Simulation summary

r2SCAN+rVV10 run on Pm-3m Ti3AlN(111) on Pnma YAlO3(110), fit 2 finished: minimum interfacial distance = 1.93 Å, interface dipole Δ = 1.35 eV
r2SCAN+rVV10 run on CaWO₄(001) with a Ni(001) overlayer finished: equilibrium interfacial distance d0 = 1.64 Å
r2SCAN with HSE06 band edges run on Lu₃Si₅/ZnSe(110) Schottky contact (remark: this method failed a lab check: a barrier's change between two contacts on one III–V crystal; this method failed a lab check: a barrier's change between two nitrides or other such compounds on Si or Ge) finished: n-type Schottky barrier height = 0.434 eV, p-type Schottky barrier height = 1.86 eV
r2SCAN+rVV10 run on hexagonal InN(10-10) on a cubic AlP(100) substrate finished: W_sep = 2.18 J m⁻², minimum interfacial distance = 1.83 Å, interface dipole Δ = -0.753 eV
r2SCAN+rVV10 run on Fm-3m Al(111) on Cmcm SrSn(001), fit 4 finished: W_sep = 1.15 J m⁻², minimum interfacial distance = 2.78 Å, Φ(film) − Φ(substrate) = 0.620 eV
r2SCAN+rVV10 with HSE06 band edges run on orthorhombic CoB(110)/cubic MgTe₂(110) interface (remark: this method failed a lab check: a barrier's change between two metals on one substrate) finished: n-type Schottky barrier height = 0.816 eV, p-type Schottky barrier height = 0.927 eV
r2SCAN+rVV10 with HSE06 band edges run on ZnTiO₃(10−14) with a Ni(001) overlayer finished: n-type Schottky barrier height = 1.60 eV
a dielectric-dependent hybrid with spin–orbit coupling run on β-(InₓGa₁₋ₓ)₂O₃ (x = 0.125)/β-Al₀.₇₅In₀.₅Ga₀.₇₅O₃ heterojunction, coherently strained to (−201)-oriented β-Ga₂O₃ (remark: this method failed a lab check: barrier for holes) finished: valence band offset of the first layer with respect to the second layer = -0.149 eV
r2SCAN+rVV10 run on zircon-type TbPO₄(100) on a cubic Ge(111) substrate finished: W_sep = 0.682 J m⁻², minimum interfacial distance = 2.02 Å, interface dipole Δ = -0.197 eV
r2SCAN+rVV10 with HSE06 band edges run on hexagonal MoTe₂(0001) with an orthorhombic KO(111) overlayer finished: valence band offset of the film with respect to the substrate = 0.0662 eV, conduction band offset of the film with respect to the substrate = 3.09 eV
r2SCAN+rVV10 with HSE06 band edges run on face-centered cubic Au(111)/orthorhombic CdP₂(100) interface, lattice match 2 (remark: this method failed a lab check: a barrier's change between two metals on one substrate) finished: n-type Schottky barrier height = 1.31 eV, p-type Schottky barrier height = 0.806 eV; vs experimental value: Au on CdP2: Schottky barrier for electrons = 1.17 eV (single crystal, 2e+16 carriers per cm³, n-type, metal deposited in vacuum, cleaved surface)
r2SCAN+rVV10 run on Cmcm ZrSi(010) on P63/mmc BaAgP(0001) finished: minimum interfacial distance = 3.46 Å, interface dipole Δ = 2.74 eV
a dielectric-dependent hybrid with spin–orbit coupling run on β-AlInₓGa₁₋ₓO₃ (x = 0.25)/β-Ga₂O₃ heterojunction, coherently strained to (001)-oriented β-AlIn₀.₂₅Ga₀.₇₅O₃ (remark: this method failed a lab check: barrier for holes) finished: valence band offset of the first layer with respect to the second layer = -0.135 eV
r2SCAN+rVV10 with HSE06 band edges run on cubic ScPt(110)/SiC(100) (F-43m) interface (remark: this method failed a lab check: a barrier's change between two metals on one substrate) finished: n-type Schottky barrier height = 0.469 eV, p-type Schottky barrier height = 1.75 eV
r2SCAN+rVV10 run on P-3m1 HfTe2(0001) on P-3m1 CaMg2Bi2(0001) finished: minimum interfacial distance = 3.06 Å, interface dipole Δ = 1.05 eV
r2SCAN+rVV10 with HSE06 band edges run on MoSi₂N₄/MoₓW₁₋ₓS₂ (x = 0.75) van der Waals heterostructure (remark: this method failed a lab check: barrier for holes) finished: valence band offset of the bottom layer with respect to the top layer = -0.183 eV